Within r2SCAN+rVV10, a single Mo adatom on freestanding 1H-MoS2 monolayer with a vertical O_S + O_S substitutional pair (at the saddle point for penetration through the sheet) is found to have a d_min(Mo–S) of 2.57 Å and an E_def of the sheet of 7.58 eV.